diamond cubic Si [Fd-3m], Bi on Si's site next to a vacancy of Si, charge 0, spin 1/2, about Cs symmetry, nucleus: Si with 4 Si at 2.36 Å, 3.83 Å from the atom with the most spin, mean of 2 alike / DD-PBE0 on HSE06 geometries (remark: the ground state is unsure; may be spin-contaminated; the isotropic part lacks core polarization) / isotropic ²⁹Si hyperfine coupling a: -20.3 MHz / axial ²⁹Si hyperfine coupling b (A∥ = a + 2b): -4.14 MHz
4H-SiC [P63mc], B on Si's site next to S on C's site, 4H polytype, charge 0, spin 1/2, on the hexagonal site of C and the hexagonal site of Si, about Cs symmetry, nucleus: Si with 4 C at 1.88 to 1.89 Å, 3.1 Å from the atom with the most spin, mean of 2 alike / PBEsol on HSE06 geometries (remark: the cell is far too small for this state; sensitive to the k-mesh; rough, as it's sensitive to the k-mesh; the isotropic part lacks core polarization) / isotropic ²⁹Si hyperfine coupling a: -25.8 MHz / axial ²⁹Si hyperfine coupling b (A∥ = a + 2b): -1.34 MHz
α-quartz SiO2 [P3221], P on Si's site next to Sn on Si's site, charge 0, spin 1/2, about C1 symmetry, nucleus: Si with 4 O at 1.59 to 1.63 Å, 3.34 Å from the atom with the most spin / r2SCAN on HSE06 geometries (remark: the isotropic part lacks core polarization) / isotropic ²⁹Si hyperfine coupling a: -18.7 MHz / axial ²⁹Si hyperfine coupling b (A∥ = a + 2b): -1.09 MHz
sinoite (disilicon dinitride oxide), nearest-neighbor C_N–C_N pair, charge 0, spin 1, about C1 symmetry, nucleus: Si with 1 O at 1.63 Å, 2 N at 1.72 to 1.73 Å and 1 C at 1.81 Å, 1.81 Å from the atom with the most spin / DD-PBE0 on HSE06 geometries (remark: the isotropic part lacks core polarization) / isotropic ²⁹Si hyperfine coupling a: 17.8 MHz / axial ²⁹Si hyperfine coupling b (A∥ = a + 2b): 0.62 MHz
beta-trisilicon tetranitride, Tc_Si center, charge -2, spin 1/2, about C1 symmetry, nucleus: Si with 4 N at 1.64 to 1.77 Å, 2.94 Å from the atom with the most spin / DFT-HSE06 (remark: the isotropic part lacks core polarization) / isotropic ²⁹Si hyperfine coupling a: -17.5 MHz / axial ²⁹Si hyperfine coupling b (A∥ = a + 2b): -1.31 MHz
zinc-blende SiGe, Nb_Si center, an ordered alloy, charge -1, spin 1, about Td symmetry, nucleus: Si with 4 Ge at 2.40 Å, 6.79 Å from the atom with the most spin, mean of 12 alike, the lower in isotropic coupling's size of 2 such / DD-PBE0 on HSE06 geometries (remark: the isotropic part lacks core polarization) / isotropic ²⁹Si hyperfine coupling a: -0.95 MHz / axial ²⁹Si hyperfine coupling b (A∥ = a + 2b): -0.04 MHz
hafnium(IV) silicate [I41/amd], Ni_Hf center, charge 0, spin 1, about C1 symmetry, nucleus: Si with 4 O at 1.61 to 1.64 Å, 3.58 Å from the atom with the most spin / PBEsol on HSE06 geometries (remark: the isotropic part lacks core polarization) / isotropic ²⁹Si hyperfine coupling a: -7.55 MHz / axial ²⁹Si hyperfine coupling b (A∥ = a + 2b): -0.96 MHz